Simulation summary

RuCoPbO6 (P312, no. 149), neutral O-site vacancy, calculated in a cell of 27 atoms by HISS → total magnetic moment per cell 7.002 Bohr magnetons, largest local magnetic moment (spin contribution) 1.724 Bohr magnetons
Ba3MnSn2O9 (P-3m1, no. 164), Bi dopant on a Sn site, 1 out of 4 by DFT (PBEsol) → lattice parameter a 5.755 Å, c-axis length 7.066 Å, average distance from the dopant site to its 6 nearest neighbors 2.154 Å, relative change in volume per atom 2.744 %
In5AlAs3Sb3 (Amm2, no. 38), S dopant on an As site (next to 6 In), 1 out of 12 by r2SCAN meta-GGA (remark: doubtful: the cells may differ in a second way, such as a distortion that only some of them made, so their differences needn't come from the stated change) → density of electronic states g(E) within roughly 0.4 eV on either side of the Fermi level 0.340 states/eV per atom
YB6 (Pm-3m, no. 221), Ti dopant on an Y site, 1 out of 8 by HSE06 hybrid DFT → substitution energy 3.0 eV
Y8BTe4S3 (R-3m, no. 166) by r2SCAN meta-GGA → lattice parameter a 8.122 Å, c-axis length 20.95 Å
BaCa2MgSn2O8 (P-3, no. 147) by DFT-LDA (remark: doubtful) → orientationally averaged effective hole mass (harmonic average) 2.048 m₀
Mg3MoO6 (R3), Au substituting for Mg (site 2 of 3), 16.7% Au by HSE06 hybrid DFT (remark: doubtful) → theoretical largest eigenvalue gap in the neighborhood of the Fermi level 1.386 eV
anti-ThCr2Si2-type La2BiO2, vanadium dopant on a La site, 1 out of 10 by r2SCAN+rVV10 → substitution energy 4.2 eV
LuInSc2Tl4Se8 (C2/m) by DFT (PBEsol) → enthalpy of mixing ΔH_mix from the P2/m end members LuScTl2Se4 and InScTl2Se4 6.515 meV/atom
LaScP (I4/mmm, no. 139) by HSE06 hybrid DFT → bulk modulus B_0 78 GPa
(1 0 1)-oriented Ti3Zn2Ga surface (P4/mmm, no. 123), slab thickness = 8.1 Å by HSE06 hybrid DFT → theoretical band gap 0.0 eV
BaHfV2O8 (P-3m1, no. 164), W dopant on a vanadium site, 1 out of 6 by MS0 → total magnetic moment per cell 1 Bohr magnetons, largest local magnetic moment (spin contribution) 0.225 Bohr magnetons
TaNi6Ga (P4/mmm), W substituting for Ta, 1 in 4 by HSE12s (remark: doubtful: the average over energy may be far from the value at the Fermi level itself, and can even change the other way) → density of electronic states g(E) within roughly 0.4 eV on either side of the Fermi level 0.297 states/eV per atom
(0 0 1)-oriented Cr2ZrS4 surface (C2/m, no. 12), slab thickness = 10.8 Å by r2SCAN meta-GGA (remark: doubtful: it includes the strain energy of another functional's geometry) → surface energy γ 0.4 J/m^2
Mg12AuIn3 (P4/mmm, no. 123), Tl dopant on an In site (site 1 of 2), 1 out of 6 by r2SCAN meta-GGA → lattice parameter a 4.432 Å, c-axis length 17.43 Å, average distance from the dopant site to its 12 nearest neighbors 3.152 Å, relative change in volume per atom 0.137 %
Sc3Pd2Zn (P4/mmm), (110) surface, 7.0 Å film by DFT-LDA (remark: doubtful: it includes the strain energy of another functional's geometry) → surface energy γ 1.6 J/m^2
(1 0 0)-oriented LiAgSO4 surface (I-4, no. 82), slab thickness = 10.1 Å by r2SCAN meta-GGA → IP 6.9 eV
K2NaAu3C6 (C2/m) by PET-OMat-S (machine-learned potential) → Hill shear modulus 15.87 GPa, VRH-averaged elastic modulus E 41.36 GPa, maximum zone-centre phonon frequency ω_max of the modelled cell 1987 cm⁻¹, enthalpy of mixing ΔH_mix from the P4/mmm end members NaAuC2 and KAuC2 10.62 meV/atom, ν_VRH 0.303, aggregate compressional wave velocity V_P 3.490 km s⁻¹
Pd3MnPtNi7 (Pmm2, no. 25) by DFT (PBEsol) → density of electronic states g(E) within roughly 0.4 eV on either side of the Fermi level 1.333 states/eV per atom, near-E_F spin polarization -42.05 %, largest local magnetic moment (spin contribution) 3.466 Bohr magnetons
TiV5 (C2/m, no. 12) by r2SCAN meta-GGA → shortest interatomic distance 2.464 Å
(0 1 0)-oriented La3Zn2Sn2 surface (Immm, no. 71), slab thickness = 9.0 Å by WC → work function φ 2.1 eV
Cu3NiTe2Se2 (Cmm2, no. 35) by r2SCAN meta-GGA (remark: doubtful) → ν_VRH 0.322, transverse sound velocity v_t of the polycrystalline aggregate 1.433 km s⁻¹, Θ_D (elastic) 170.2 K
(1 0 0)-oriented YCoGe2 surface (Cmcm, no. 63), slab thickness = 4.1 Å by SG4 (remark: doubtful: it includes the strain energy of another functional's geometry) → surface energy γ 1.4 J/m^2
(1 1 0)-oriented Mg2La3In surface (P4/mmm, no. 123), slab thickness = 11.0 Å by DFT (PBEsol) → theoretical band gap 0.0 eV